First-principles data

r2SCAN+rVV10 predicts that KMgPO4 (space group Pna21) has a formation energy of -2.75 eV atom⁻¹. r2SCAN meta-GGA gives LaCo4Si3P9 (space group R3) a formation energy of -0.60 eV atom⁻¹.